First-principles data

## CaKSbI6 (space group P312, No. 149), (11-20) slab, thickness t = 15.7 Å
AM05 results
remark: doubtful: it includes the strain energy of another functional's geometry
specific surface energy: 0.1 J m⁻²

## LaCaSe2 (space group I41/amd, No. 141), (001) slab, thickness t = 8.9 Å
DFT-r2SCAN results
specific surface energy: 0.5 J m⁻²

## K2S3 (space group Cmc21, No. 36), (100) slab, thickness t = 14.3 Å
DFT-HSE06 results
specific surface energy: 0.2 J m⁻²

## GaIrFe (space group P-62m, No. 189), (10-10) slab, thickness t = 16.4 Å
DFT-PBEsol results
specific surface energy: 2.1 J m⁻²

## ZrCo2Al (space group Fm-3m), (110) surface, 4.2 Å film
DFT-PBEsol results
specific surface energy: 2.0 J m⁻²

## Si7C (space group I-42m), (100) surface, 7.8 Å film
DFT-HSE06 results
remark: doubtful: it includes the strain energy of another functional's geometry
specific surface energy: 1.9 J m⁻²

## SnInCu (space group P4/nmm, No. 129), (100) slab, thickness t = 9.0 Å
DFT (LDA) results
remark: doubtful: it includes the strain energy of another functional's geometry
specific surface energy: 0.8 J m⁻²

## Y3C2 (space group R-3m, No. 166), (11-20) slab, thickness t = 9.0 Å
SevenNet-l3i5 (machine-learned potential) results
specific surface energy: 1.4 J m⁻²